First-principles data

trigonal ZrCdN₂ [P3m1, trigonal]; r2SCAN+D4; E_form: -1.0 eV/atom
TaO2I [Cmcm]; HSE; computed direct gap E_g^dir: 1.86 eV
CuGaSnSe4 [I-4]; r²SCAN; highest hole effective mass in any crystal direction: 0.93 m_0; splitting between the top two valence bands at the VBM: 0.04 eV; smallest vertical gap to the next band up among states near the conduction band edge: 1.41 eV; minimum VB1–VB2 splitting over states near the VBM: 0.00 eV; energy separation between the CBM and the opposite-spin conduction band edge: 0.00 eV; absolute VBM offset between spin channels: 0.00 eV
tetragonal ordered PbHf₀.₅Ti₀.₅O₃ [I4mm, tetragonal]; a calculation of effective masses (r2SCAN on HSE06's structure, without spin-orbit coupling); effective hole mass m_h* along the direction of smallest mass: 0.47 m_0; highest hole effective mass in any crystal direction: 1.10 m_0; splitting between the top two valence bands at the VBM: 0.60 eV; smallest vertical gap to the next band up among states near the conduction band edge: 0.14 eV; minimum VB1–VB2 splitting over states near the VBM: 0.48 eV
hexagonal ordered Na₀.₅Li₀.₅O [P6₃/mmc, hexagonal], carriers: electrons; a thermal average over PBEsol's bands (fitted to HSE06's); electron conductivity effective mass (HSE06): 0.597 m_0
Ba2AcSbO6 [R-3]; r2SCAN+rVV10; atomic volume: 17 Å^3/atom
orthorhombic NbCuCs₂Te₄ [Fddd, orthorhombic]; r2SCAN+rVV10; density: 4.99 g/cm^3; energy relative to competing phases: -1 meV atom⁻¹; E_coh: 3.63 eV/atom
cubic FeSeS [P2₁3, cubic]; HSE; computed bandgap energy: 1.8 eV
monoclinic WTlRbO₄ [C2/c, monoclinic]; r²SCAN; computed direct gap E_g^dir: 4.27 eV
tetragonal NaRbSe [P4/nmm, tetragonal]; the Bethe-Salpeter equation (on r2SCAN's bands); lowest singlet exciton binding energy from the Bethe–Salpeter equation: 0.329 eV; energy of the first bright exciton relative to the lowest singlet exciton: 0.000 meV; total oscillator strength of the lowest bright exciton: 1.22 per nm³; oscillator strength of the first bright exciton along its strongest polarization direction: 1.8 per nm³
hexagonal Al₂Ir₃Sr [P6/mmm, hexagonal]; r²SCAN; atomic volume: 18 Å^3/atom
pre-perovskite lead(II) titanate; HSE; computed direct gap E_g^dir: 3.61 eV; density: 6.80 g/cm^3; energy relative to competing phases: -18 meV atom⁻¹ [observed: PbTiO3 (P4mm): density = 7.9 g/cm³ (single crystal)]
tetragonal NbKN₂ [I4̄2d, tetragonal]; B3LYP; atomic volume: 19 Å^3/atom
tetragonal perovskite SnTiO₃; r2SCAN+rVV10, averaged at 300 K; average effective mass of holes: 0.52 m_0
rhombohedral AgLi₄H₃ [R3̄m, rhombohedral]; vdW-DF3-opt2; computed bandgap energy: 0.0 eV
tetragonal Cu₂Ba [I4₁/amd, tetragonal]; r²SCAN; E_form: 0.0 eV/atom